First-principles data

* YMoN2 (Pnma): r2SCAN formation energy -1.31 eV per atom
* Cu$_2$NiSc(0 1 0) slab (Pmmn, orthorhombic), no spin: r2SCAN vacuum work function 4.06 eV
* Cd3 Cu8 Ga1 Gd1 Ge3 Se12 Te4 (Pm, #6): r2SCAN+rVV10 density 5.92 g/cm3, energy above the convex hull of competing phases 60 meV atom⁻¹, E$_{coh}$ per atom 3.53 eV per atom
* Mg2In3Te4 (P-3m1): r2SCAN+rVV10 density 5.51 g/cm3, energy above the convex hull of competing phases 63 meV atom⁻¹, E$_{coh}$ per atom 2.99 eV per atom, N(E$_F$) 0.09 per eV per atom
* Au$_4$Ca$_2$Rb(1 1 4) slab (Immm, orthorhombic): r2SCAN γ$_{surf}$ 0.52 J/m^2
* Al$_7$RuSi$_{16}$O$_{48}$ (P1, triclinic): r2SCAN+rVV10 (remark: the magnetic order is undecided) magnetic moment 0.04 μB/atom
* MgGe(BO3)2 (R-3), compare: mixture: PBEsol GGA-PBEsol bandgap E$_g$ 4.50 eV
* Ca7GeTe8F48 (R3m): r2SCAN0 calculated band gap 5.88 eV
* Li3Ti3Ta5Co8Si8 (Amm2), (102) surface, no spin: r2SCAN (remark: may be polar) γ$_{surf}$ 2.29 J/m^2
* hafnon (HfSiO$_4$), (1 0 0) surface plane, on: cation: r2SCAN cation-site H$_2$O adsorption energy -1.11 eV, cation-site NH$_3$ adsorption energy -1.28 eV, E$_{ads}$(H$_2$O) − E$_{ads}$(NH$_3$) on a metal or metalloid ion 0.17 eV
* NaSr4SiS4 (I-4): r2SCAN magnetic moment 0.00 μB/atom
* Be2HfZrTe2 (P21/m): r2SCAN+rVV10 average volume per atom 20.2 Å³ per atom
* W$_4$NiMgN$_8$ (P2/m, monoclinic): r2SCAN maximum on-site magnetic moment 0.55 Bohr magnetons, magnetisation μ$_{0M}$ 0.00 T, abs((N_↑ − N_↓)/(N_↑ + N_↓)) at E$_F$ 0.00 %, E(lowest non-FM order) − E(FM) -9 meV per magnetic atom
* NiMo$_3$Si$_4$(3-1-21) slab (R3, rhombohedral), no spin: r2SCAN γ$_{surf}$ 2.11 J/m^2
* MgHf2N3 (Immm): r2SCAN formation energy -1.76 eV per atom
* Nb4Ni14TlSb2 (I4/mmm): r2SCAN average volume per atom 14.5 Å³ per atom
* Ga$_2$Hf$_5$B$_8$ (P-6m2, hexagonal): r2SCAN magnetic moment 0.00 μB/atom
* Ag2CuSbS4 (I-42m): r2SCAN magnetic moment 0.00 μB/atom
* Na(2 1 1) slab (P4$_2$/mnm, tetragonal): r2SCAN γ$_{surf}$ 0.24 J/m^2 [measured: Na (Im-3m): mean surface energy = 0.28 J/m²]
* ZrZnGa2 (P42/mmc): r2SCAN B$_0$ 112 GPa
* γ-Mg$_2$SiO$_4$(1 1 0) slab: r2SCAN γ$_{surf}$ 1.94 J/m^2
* SrIF (P4/nmm): r2SCAN+rVV10 magnetic moment 0.00 μB/atom
* ScIn2W2N4 (R-3m): r2SCAN+rVV10 formation energy -0.84 eV per atom
* YS$_2$ (P2$_1$/c, monoclinic): r2SCAN average volume per atom 20.2 Å³ per atom